First-principles data

Within DFT-r2SCAN, InGaAl4P4As2 in C2 is found to have a total (electronic + ionic) dielectric constant of 10.7.